[one-shot HSE06 on r2SCAN+rVV10 orbitals and geometries] unsupported (011) nanosheet comprising 8 cationic layers of m-HfO2 (P21/c), surface loading of 3 H2O for every 37 Å² of each face (remark: not checked against measurements): relative energy (references: bulk monoclinic P21/c and free H2O, 0 K) = -39.1 meV per cation
[LDA on r2SCAN+rVV10 geometries] unsupported (100) nanosheet comprising 6 cationic layers of m-Hf0.5Zr0.5O2 (P21/c), Hf and Zr on alternating planes, each surface covered with 1 H2O per 27 Å² cell (remark: not checked against measurements): relative energy (references: bulk monoclinic P21/c and free H2O, 0 K) = 189.2 meV per cation
[HSE06 on r2SCAN+rVV10 geometries] unsupported (001) nanosheet comprising 8 cationic layers of m-ZrO2 (P21/c), surface loading of 2 H2O for every 27 Å² of each face (remark: not checked against measurements): relative energy (references: bulk monoclinic P21/c and free H2O, 0 K) = 4.1 meV per cation